InGaZnO4 in the amorphous state, O atom (bonded to 1 Ga and 2 Zn; 3.30 Å from the defect) at an O vacancy (charge +2; the missing O was bonded to 1 In and 2 Ga; nearest metals In at 2.1 Å, Ga at 2.6 Å, Ga at 2.7 Å, Ga at 2.8 Å and Zn at 3.0 Å) by LAK on r²SCAN geometries (remark: such values missed their lab check; a learned potential made the glass; includes a lasting rearrangement of the glass) => C_Q(¹⁷O) 4.52 MHz